With transition-state theory on RPBE with r2SCAN+rVV10's prefactor, we obtain for a Re adatom on W(100) (remark: the same calculation in r2SCAN+rVV10 missed its lab check on barriers) a rate constant k_hop(25 °C) per path, easiest direction of 6.4e-25 s⁻¹, a rate constant k_hop(100 °C) per path, easiest direction of 1.5e-17 s⁻¹, a rate constant k_hop(250 °C) per path, easiest direction of 3.8e-09 s⁻¹ and a rate constant k_hop(400 °C) per path, easiest direction of 0.00017 s⁻¹. With r2SCAN on HSE06 geometries, we obtain for Co substituting for Hf in ordered Hf0.5Zr0.5O2 in Pc (polar orthorhombic phase, Hf and Zr in alternate (001) planes, charge -3, spin 1, about C1 symmetry, nucleus: O with 2 Zr at 1.97 to 2.04 Å, 1 Co at 2.02 Å and 1 Hf at 2.88 Å, 2.02 Å from the atom with the most spin) (remark: in a test radical the isotropic part was over 25% off the all-electron value) an isotropic ¹⁷O hyperfine constant A_iso of -11.8 MHz and an axial component of the ¹⁷O hyperfine tensor, (A∥ − A_iso)/2 of -2.46 MHz. Calculations on an F atom (bonded to Si of the surface) of reacted HF (split into F (on Si) and H (on C)) on bare (11-20) face of 4H-SiC (adsorbate coverage of 0.93 per nm²) with r2SCAN ΔSCF on r2SCAN+rVV10 geometries (remark: other products may be lower) yield a BE(F 1s) relative to E_vac of the surface prior to adsorption (single-line experimental calibration) of 690.61 eV. Calculations on the reaction Si-OH + HBr → Si-Br + H2O of one molecule with one Si-OH bond in amorphous Si36O75H6 cell representing SiO2 with one OH per six silicon atoms (at one 1.61 Å bond picked as typical, with the attacked Si bonded to 4 O, and the leaving O to 1 H and 1 Si at an angle of 120° to the bond, in the product) with r2SCAN+rVV10 (remark: the glass is a bond-switching model) yield a distance between the attacked Si and the Br of the molecule of 2.17 angstrom. With r2SCAN molecular dynamics, we obtain for one impact of a neutral 25 eV Ar atom on clean MgO(100) surface (incident along the normal, on a line that passes 1.09 Å from O at the top and 1.11 Å from Mg at the top, slab at 0 K) (remark: not checked against measurements; one trajectory, not a mean) a polar exit angle θf of scattered Ar, measured from the normal of 9 deg and an angular deflection of the scattered argon from its initial direction of 171 deg. With DFT-r2SCAN, we obtain for a (0001)-oriented surface of OZn in P63mc (wurtzite phase, slab thickness 20.9 Å, stepped cut, in-plane cell vectors of 6.48 and 6.48 Å at 60° to each other, O at a depth of 0.25 Å from the outermost atom on one face) (remark: may depend on the slab's thickness) a partial charge from Bader analysis of -1.20 e and a closest O-Zn contact of 1.866 angstrom. With DFT-HSE06, we obtain for Ba substituting for B in zinc-blende BP in F-43m (remark: not checked against measurements) a transition level ε(0/-1) measured from the VBM of 1.14 eV and a transition level ε(0/-1) measured down from the CBM of 0.82 eV. With RPBE at r2SCAN's lattice, we obtain for a pair made of Ge substituting for Zr and Si substituting for Zr in monoclinic O2Zr (charge -2, C1 symmetry, local vibrational mode: the highest of 3) (remark: its lab check passed, but had no case like this; the structure may be metastable in r2SCAN) a harm. freq. of 895 cm⁻¹. With LAK ΔSCF on r2SCAN geometries, we obtain for a hydroxyl's O at interstitial H (charge +1) in a-In–Ga–Zn–O with cation ratio In:Ga:Zn = 1:4:1 (remark: a learned potential made the glass; without the cell's charged background, about 0.2 eV higher per unit of positive charge; some sites include a lasting rearrangement of the glass) an O 1s ⟨ΔEb⟩ over 32 sites (zero at the mean O binding energy of the film without defects) of 1.52 eV, an O 1s core-level binding energy shift relative to the O average in the defect-free film (minimum over 32 sites) of 0.73 eV, a maximum ΔEB(O 1s) over 32 sites, referenced to the mean for O in the defect-free film of 2.28 eV, an O 1s core-level shift (CLS) averaged over the 7 sites with 2 Ga as bonded neighbours and referenced to the mean O binding energy in the defect-free film of 1.61 eV, an average O 1s binding energy of the 6 sites bonded to 1 Ga and 1 Zn minus the average for O in the defect-free film of 1.56 eV and an average O 1s binding energy of the 6 sites bonded to 1 In and 1 Ga minus the average for O in the defect-free film of 1.47 eV. With RPBE on rescaled r2SCAN geometries, we obtain for a free-standing 0.98 nm thick (100) film of AlNb3 in Pm-3n (7-layer slab, Al/Nb-terminated on both sides, transport along the lower-conductivity in-plane <100> direction at 300 K) (remark: not checked against measurements; functionals differ widely on its moments) a width-normalised Sharvin conductance GSh/W of 5.51 G₀/nm, a Sharvin conductance per unit area of 0.434 ×10¹⁵ S/m², a specific ballistic conductance (G/A) divided by its bulk value of 0.452, a σ/σ_bulk in the constant relaxation time approximation with τ = τ_bulk of 0.305 and a relative contribution of the majority spin channel to the total ballistic conductance of 51 %. With r2SCAN+rVV10, we obtain for a C atom (in C5H7O2; bonded to 3 H and C; 1.5 Å above the adsorbate-free surface's top heavy atom) of reacted acetylacetone (enol) (split into C5H7O2 (on Ga) and H (on O)) on OH-covered β-Ga2O3(010) (terminal hydroxyl density 5.8 nm⁻², bridging hydroxyl density 5.8 nm⁻²) (adsorbate coverage of 0.73 per nm²) (remark: other products may be lower) a smallest bonded C–H distance of 1.09 angstrom, a longest C–H bond of 1.10 angstrom and a length of the C–C bond of 1.50 angstrom. Calculations on a single V adatom supported on a WSe2 monolayer sheet with transition-state theory on rev-vdW-DF2 with r2SCAN+rVV10's prefactor (remark: the same calculation in r2SCAN+rVV10 missed its lab check on barriers) yield a rate constant k_hop(25 °C) per path, easiest direction of 2500 s⁻¹, a rate constant k_hop(100 °C) per path, easiest direction of 210000 s⁻¹, a rate constant k_hop(250 °C) per path, easiest direction of 3.3e+07 s⁻¹ and a rate constant k_hop(400 °C) per path, easiest direction of 5.5e+08 s⁻¹. With DD-PBE0 on HSE06 geometries, we obtain for a pair made of Al substituting for Hf and Al substituting for Hf in ferroelectric orthorhombic HfO2 (charge -1, spin 1/2, about C1 symmetry, nucleus: Hf with 7 O at 2.05 to 2.31 Å, 3.56 Å from the atom with the most spin) (remark: this charge is never the stable one; the electron may be partly the host's own; the isotropic part lacks core polarization) a ¹⁷⁷Hf Fermi contact hyperfine interaction of -7.54 MHz and a dipolar ¹⁷⁷Hf hyperfine coupling constant T (A∥ = a_iso + 2T) of 0.45 MHz. With PBEsol on rescaled r2SCAN geometries, we obtain for cleavage on the (0001) plane of Si2V in P6222 (C40, V–Si/V–Si cleavage, interplanar distance 2.11 Å at the cut) (remark: not checked against measurements; may be of another magnetic state) a Griffith work of fracture after relaxation in a 1×1 in-plane cell (both fracture surfaces together) of 4.78 J m-2, a rigid decohesion energy (sum over both surfaces, no relaxation) of 4.92 J m-2 and an ideal cleavage strength (rigid separation, estimated at the opening where the r2SCAN stress peaks) of 39.6 GPa. With DFT-r2SCAN, we obtain for Al3Sc in Pm-3m (L1_2 structure, at 8 GPa hydrostatic pressure, uniaxial tension along [100], other stresses relaxed, stress and strain measured from the pressurized state) (remark: past the first instability in r2SCAN) a strain enthalpy at 17.5% tensile strain of 242.6 meV atom⁻¹, a strain enthalpy at 20% tensile strain of 296.4 meV atom⁻¹, a strain enthalpy at 22.5% tensile strain of 353.2 meV atom⁻¹, a strain enthalpy at 25% tensile strain of 412.1 meV atom⁻¹, a strain enthalpy at 27.5% tensile strain of 472.4 meV atom⁻¹ and a strain enthalpy at 30% tensile strain of 533.4 meV atom⁻¹. Calculations on an O atom (neighbours Ga at 1.84 Å (which has 4 O), Ga at 1.88 Å (4 O), Zn at 2.06 Å (4 O), Zn at 2.44 Å (4 O)) in a-In–Ga–Zn–O with cation ratio In:Ga:Zn = 1:1:2 (pristine, quenched model 5, 1 eV broadening, energies calibrated against the measured ZnO peak) with r2SCAN with half a core hole (remark: not checked against measurements; a learned potential made the glass) yield an O K-edge XAS peak cross-section (1st of 3 peaks) of 1.42 Mb, an O K-edge XAS peak cross-section (peak 2 of 3) of 1.39 Mb and a σ_abs at the 3rd of 3 O K-edge peaks of 0.42 Mb. Calculations on SiHCl3 on CoSi(100) with mixed Co/Si termination and a Me-amd precoverage of 3.2 per nm² (1.56 nm² cell, Me-amd: N,N'-dimethylacetamidinate) with optB88-vdW//rev-vdW-DF2 (remark: the same calculation in rev-vdW-DF2 missed its lab check on clean surfaces; a pose with a barely broken bond is lower; an adsorbed state may be short-lived; it may split as it lands; the layer has a lower arrangement that the search missed; the clean surface's cell may differ in width; it binds differently on the clean surface) yield an E_ads − E_ads(clean surface), positive if weaker of 0.47 eV. With r2SCAN on HSE06 geometries, we obtain for Ca substituting for Ga in wurtzite GaN in P63mc (charge +1, spin 1, about Cs symmetry, nucleus: Ga with 4 N at 1.94 to 1.95 Å, 4.68 Å from the atom with the most spin, mean of 2 alike) (remark: the sign means little, as η is near 1) an e²qQ/h for ⁶⁹Ga of 3.49 MHz. With harmonic transition-state theory on RPBE//rev-vdW-DF2, we obtain for the surface reaction Si3H8(ads) → SiH3SiHSiH3(ads) + H(ads) on Ni/Si-terminated NiSi(111) initially covered with CO at 8.6 per nm² (1.16 nm² surface supercell) (remark: the surface itself rearranges; the barrier may be too high, as the path starts above the reactants' lowest state; the layer rearranges into a higher form than its reference, and a lower one may exist; the reactant is unbound in this method, so this means little) a lg(k_fwd/s⁻¹) at 200 °C of -17.2, a lg(k_fwd/s⁻¹) at 300 °C of -12.4 and a lg(k_fwd/s⁻¹) at 400 °C of -8.9. With DFT-r2SCAN, we obtain for an O atom (bonded to 3 In and 1 Zn; 3.88 Å from the defect) at interstitial H (charge +1; as a hydroxyl; nearest metals Zn at 2.4 Å, In at 2.5 Å, In at 2.6 Å, In at 2.7 Å and In at 3.0 Å) in a-In–Ga–Zn–O with cation ratio In:Ga:Zn = 5:1:6 (remark: not checked against measurements; a learned potential made the glass; the structure isn't a minimum in HSE06; without the cell's charged background, about 0.2 eV higher per unit of positive charge; with the core hole its sign may differ) an O 1s BE shift (initial state only) vs. mean O BE of the defect-free film of 0.58 eV and a defect-induced initial-state shift in the O 1s binding energy of the same atom of 0.12 eV. With r2SCAN on HSE06 geometries, we obtain for a pair made of Ge substituting for Y and Ge substituting for Y in bixbyite O3Y2 (charge +1, spin 1/2, on the Y site with 6 O at a mean 2.28 Å and the Y site with 6 O at a mean 2.28 Å, about C1 symmetry, nucleus: Y with 6 O at 2.22 to 2.48 Å, 3.69 Å from the atom with the most spin) (remark: this charge is never the stable one) a spin density integrated over the atom's Voronoi cell of 0.007 electrons. With RPBE ΔSCF on r2SCAN+rVV10 geometries, we obtain for a Cl atom (in Cl4Mo; bonded to Mo, and to Ir of the surface; one of 3 alike) of the adsorbed product of the step MoCl5 → MoCl4* + Cl* on adsorbate-free Ir(111) (adsorbate coverage of 0.98 per nm²) (remark: its lab check passed, but had no case like this; the product may have lower forms) a binding energy of the Cl 2p3/2 photoemission line (zero at the Fermi level, calibrated using one measured line) of 198.42 eV. With r2SCAN on r2SCAN+rVV10 geometries, we obtain for a Hf atom (bonded to 4 Cl, and to 2 O of the surface) of intact adsorbed HfCl4 on Ge(100)-(2×1), with one OH and one H on each dimer, and every OH on the same side of the row (coverage 0.78 per nm²) (remark: at best metastable, as a reacted form is lower) a ground-state Bader charge of Hf of 2.46 e. Calculations on a Zn atom (bonded to 4 O; 3.84 Å from the defect) at an O vacancy (charge +2; the missing O was bonded to 1 Ga and 2 Zn; nearest metals Zn at 2.3 Å, Zn at 2.4 Å, Zn at 2.9 Å, Ga at 3.0 Å and Ga at 3.1 Å) in a-In–Ga–Zn–O with cation ratio In:Ga:Zn = 1:3:6 with HSE06 on r2SCAN geometries (remark: such values missed their lab check; a learned potential made the glass; includes a lasting rearrangement of the glass) yield a nuclear quadrupole coupling constant C_Q of ⁶⁷Zn of 30.6 MHz.